Calculated properties

* LiScP8 (space group P-1): HSE06 calculated bandgap 0.5 eV
* Tl2MoSe4 (space group P31m): r2SCAN calculated bandgap 0.2 eV